DFT results

At the r2SCAN+D3(BJ)-ATM level, Zn$_\text{In}$ (next to 1 As and 3 P) in In$_6$P$_5$As (space group C222, #21) (1-in-12 replacement) shows a substitution energy of 0.84 eV. At the PBEsol level, a vanadium substitutional on molybdenum in ReMoO$_6$ (space group P4mm, #99) (1-in-4 replacement) (remark: doubtful: it includes the strain energy of another functional's geometry) shows a substitution energy of 0.01 eV.